C₂H₄P₄ (Cc); HSE06+D3 (remark: doubtful); average electron effective mass: 4.80 m₀